crystal	system	method	remark	energy of the transition state relative to the gas-phase reactant [eV]
elementary step N2H4* → NH2NH* + H* on C2H5-covered Ru(10-15) with 5.9 preadsorbed C2H5 per nm²	A = 1.35 nm²	rev-vdW-DF2	this method missed its lab check on clean surfaces' barriers; the layer has a lower arrangement that the search missed; the barrier may be too high, as the path starts above the reactants' lowest state; the search may have missed a lower arrangement of the layer; any barrier to entering the layer is left out	-0.21